DFT results

r2SCAN+rVV10 gives wurtzite GaN co-doped with Ca (16.7% of cation sites) and Zr (16.7% of cation sites) ((0001)-oriented film at -2% biaxial strain, single Ga32Ca8Zr8N48 special quasirandom structure) a mean Born effective charge of N (perpendicular to c) of -2.81 e and a mean Born effective charge of N (along c) of -2.93 e.